With r2SCAN, we obtain for the (111) face of PtZn3 (Pm-3m) a WF of 4.78 eV.